Simulation summary

formula, system, theory, shortest bond length between an N atom of the adsorbate and an Ru atom of the surface [angstrom], largest change in N-H bond length on adsorption [angstrom]
"NH3 adsorbed on Ru(0001), with a quarter layer of O in hcp hollows (2×2)", "coverage 0.99 per nm², intact", r²SCAN+rVV10, 2.18, 0.005